Calculated properties

gaseous AlMe3(NCMe)⁺ (doublet, cation of: (acetonitrile)trimethylaluminium) was studied in ωB97X-D3(BJ), where its zero-point energy equals 4.154 eV.